Q: What does r2SCAN give for a tetragonal Pt<sub>2</sub>TiMg(1 1 2) slab (space group I4/mmm, No. 139)?
A: The surface energy is 1.40 J/m².

Task: estimate the r2SCAN result for an orthorhombic Ga<sub>2</sub>Ag<sub>4</sub>Mg<sub>5</sub>(4 0 1) slab (space group Pbam, No. 55).
Answer: surface energy 0.79 J/m²

Q: What does r2SCAN give for a monoclinic RuHfLa<sub>2</sub>O<sub>6</sub>(0 1 1) slab (space group P2<sub>1</sub>/c, No. 14)?
A: The surface energy is 1.48 J/m².

Task: estimate the r2SCAN result for the (101) surface of Sr8Hf3Ge5O24 (space group I41/a) (remark: perhaps lowered by a distortion).
Answer: surface energy 1.41 J/m²

Task: estimate the r²SCAN+rVV10 result for a monoclinic PdRbCsGe<sub>2</sub>(1 1 -1) slab (space group C2, No. 5).
Answer: surface energy 0.40 J/m²

Q: What does r²SCAN+rVV10 give for the (0001) surface of GaCrS3 (space group P31c) (remark: may be polar)?
A: The surface energy is 0.26 J/m².

Task: estimate the r2SCAN result for a LiAgInAlO4(001) slab (space group No. 11).
Answer: surface energy 0.73 J/m²

Task: estimate the r2SCAN result for a trigonal Al<sub>2</sub>Zn<sub>2</sub>Au<sub>5</sub>PdMg<sub>2</sub>(11-20) slab (space group P-3m1, No. 164).
Answer: surface energy 0.88 J/m²

Task: estimate the r2SCAN result for the (010) surface of Ba2YInO5 (space group Ima2) (remark: may be polar).
Answer: surface energy 1.68 J/m²

Task: estimate the r2SCAN result for a tetragonal Bi<sub>2</sub>Y<sub>3</sub>O(1 1 0) slab (space group P4/nmm, No. 129).
Answer: surface energy 0.72 J/m²

Task: estimate the r2SCAN result for a cubic Al<sub>2</sub>BeO<sub>4</sub>(2 1 0) slab (space group Fd-3m, No. 227).
Answer: surface energy 2.06 J/m²

Task: estimate the r2SCAN result for an orthorhombic NiTaB(1 5 0) slab (space group Cmcm, No. 63) (spin-restricted).
Answer: surface energy 3.12 J/m²

Q: What does r²SCAN+rVV10 give for a monoclinic SnZnAg<sub>2</sub>S<sub>4</sub>(1 1 1) slab (space group Pm, No. 6)?
A: The surface energy is 0.49 J/m².

Task: estimate the r²SCAN+rVV10 result for an orthorhombic MnBiSbSeS<sub>3</sub>(0 0 1) slab (space group Cmc2<sub>1</sub>, No. 36).
Answer: surface energy 0.25 J/m²

Task: estimate the r²SCAN+U result for the (11-22) surface of CaLa3Al6Th2O18 (space group P321).
Answer: surface energy 1.27 J/m²

Q: What does r2SCAN give for an orthorhombic InSc<sub>4</sub>SrON<sub>2</sub>(0 1 0) slab (space group Cmcm, No. 63)?
A: The surface energy is 0.36 J/m².

Task: estimate the r2SCAN result for a trigonal Sc<sub>2</sub>O<sub>2</sub>Se(01-11) slab (space group P-3m1, No. 164).
Answer: surface energy 0.64 J/m²

Q: What does r²SCAN+D4 give for a trigonal Bi<sub>3</sub>SCl<sub>7</sub>(01-11) slab (space group P3m1, No. 156)?
A: The surface energy is 0.23 J/m².

Q: What does r2SCAN give for a monoclinic WSnYLiO<sub>6</sub>(0 0 1) slab (space group P2<sub>1</sub>, No. 4)?
A: The surface energy is 0.28 J/m².

Task: estimate the r²SCAN+rVV10 result for a monoclinic As<sub>2</sub>TeSe<sub>2</sub>(1 0 1) slab (space group C2/m, No. 12).
Answer: surface energy 0.24 J/m²

Q: What does r2SCAN give for a tetragonal Ga<sub>4</sub>ZnPt<sub>4</sub>Si<sub>3</sub>(1 0 1) slab (space group P-42m, No. 111)?
A: The surface energy is 1.21 J/m².

Q: What does r²SCAN+U+rVV10 give for a monoclinic Fe<sub>2</sub>O<sub>13</sub>N<sub>4</sub>(1 1 0) slab (space group C2, No. 5)?
A: The surface energy is 0.25 J/m².

Q: What does r2SCAN give for the (3-32) surface of Mg11Zn4TiS16 (space group P1)?
A: The surface energy is 0.60 J/m².

Task: estimate the r2SCAN result for the (131) surface of BaPtAs2 (space group Cmcm).
Answer: surface energy 0.60 J/m²

Q: What does r²SCAN+rVV10 give for a rhombohedral Na<sub>3</sub>OHTe(01-12) slab (space group R3m, No. 160)?
A: The surface energy is 0.46 J/m².

Q: What does r2SCAN give for a trigonal AgTiB(0001) slab (space group P-3m1, No. 164)?
A: The surface energy is 0.87 J/m².

Q: What does r2SCAN give for the (130) surface of Pt5Si3 (space group Pbam)?
A: The surface energy is 1.32 J/m².

Q: What does r2SCAN give for a triclinic Ta<sub>4</sub>TiAlInLa<sub>4</sub>O<sub>20</sub>(0 0 1) slab (space group P-1, No. 2) (remark: may be polar)?
A: The surface energy is 0.35 J/m².

Q: What does r2SCAN give for an orthorhombic PdNiMo(1 1 0) slab (space group Pmmn, No. 59) (spin-restricted)?
A: The surface energy is 2.15 J/m².

Q: What does r²SCAN+rVV10 give for a rhombohedral InBiF<sub>6</sub>(11-20) slab (space group R-3, No. 148)?
A: The surface energy is 0.56 J/m².

Q: What does r2SCAN give for a trigonal Mo<sub>5</sub>TaTe<sub>8</sub>(10-12) slab (space group P3<sub>1</sub>, No. 144)?
A: The surface energy is 0.40 J/m².

Task: estimate the r²SCAN+rVV10 result for the (0001) surface of Cd2Al4Cr3Te12 (space group P-3m1).
Answer: surface energy 0.34 J/m²